tetragonal As1 Cu1 Hg1 in P4/nmm, P = 6 GPa; GGA-PBEsol; computed band gap 0.0 eV
orthorhombic Ta2 W1 in Fmmm; GGA-PBEsol; lattice constant a 3.221 Å; lattice constant b 4.614 Å; lattice constant c 13.63 Å; density 17.89 g/cm³; mean distance to the nearest neighbour 2.750 Å; shortest distance from W to its first shell of neighbours 2.750 Å